## Ru(10-10) with 1.1 Cl per nm² on its terrace, etch step *RuO3 + *Cl → RuO3Cl(g) (the Ru is an adatom, and takes Cl from the terrace), 0.92 nm² cell
r2SCAN+rVV10 results
remark: r2SCAN+rVV10's magnetism here may be an artefact; the saddle may be that of another motion
Bader charge of the reacting Cl at the TS: -0.48 e